Simulation summary

* In7Sn2 (P-31m): MACE-MPA-0 (machine-learned potential) (remark: without LO-TO splitting) highest optical phonon frequency at Γ 83 cm-1
* cubic MoSrS3 (#221): PET-MAD-S 1.6 (machine-learned potential) (remark: without LO-TO splitting) highest optical phonon frequency at Γ 379 cm-1
* Ti3Mo2Ru5 (P4/mmm): MACE-MPA-0 (machine-learned potential) (remark: without LO-TO splitting) highest optical phonon frequency at Γ 331 cm-1
* rhombohedral Tl4Rh3 (#166): PET-OMat-S (machine-learned potential) (remark: without LO-TO splitting) highest optical phonon frequency at Γ 135 cm-1
* trigonal Pb3Ge3S2Se4 (#164): PET-OMat-S (machine-learned potential) (remark: without LO-TO splitting) highest optical phonon frequency at Γ 226 cm-1
* triclinic C10H18Br2N4S2Sn (#2), external pressure of 6 GPa: rVV10 (remark: doubtful: the cell's symmetry or starting geometry may have kept it from a lower structure; without LO-TO splitting) highest optical phonon frequency at Γ 3310 cm-1
* hexagonal Co5Lu (#191): PET-OMat-S (machine-learned potential) (remark: without LO-TO splitting) highest optical phonon frequency at Γ 292 cm-1
* cubic PtPdV6 (#200): MACE-MPA-0 (machine-learned potential) (remark: without LO-TO splitting) highest optical phonon frequency at Γ 203 cm-1
* monoclinic Co4Pd (#12): SevenNet-l3i5 (machine-learned potential) (remark: without LO-TO splitting) highest optical phonon frequency at Γ 259 cm-1
* hexagonal SnPdGd (#189): PBEsol (remark: without LO-TO splitting) highest optical phonon frequency at Γ 186 cm-1
* tetragonal HgPb4SeTe4 (#139): GFN1-xTB (tight binding) (remark: without LO-TO splitting) highest optical phonon frequency at Γ 180 cm-1
* tetragonal ZnCu2Pb2O2S2 (#139): PBEsol (remark: without LO-TO splitting) highest optical phonon frequency at Γ 519 cm-1
* Mn4Co3Pt (P4/mmm): LDA (remark: without LO-TO splitting) highest optical phonon frequency at Γ 318 cm-1
* rhombohedral Zn2HgBeTe4 (#160): PET-OMAD-S (machine-learned potential) (remark: without LO-TO splitting) highest optical phonon frequency at Γ 468 cm-1
* rhombohedral AgCaCl6 (#166): SevenNet-0 (machine-learned potential) (remark: without LO-TO splitting) highest optical phonon frequency at Γ 266 cm-1
* tetragonal CuSiP2 (#122): PET-MAD-S 1.6 (machine-learned potential) (remark: without LO-TO splitting) highest optical phonon frequency at Γ 446 cm-1